Simulation summary

compound & space group & functional & volume [Å³/atom] \\
\hline
KLuHf2O6 & P-3m1 & PBE & 13.2 \\
CsTaN$_2$Br$_6$ & I$\bar{4}$m2 & r2SCAN+rVV10 & 30.4 \\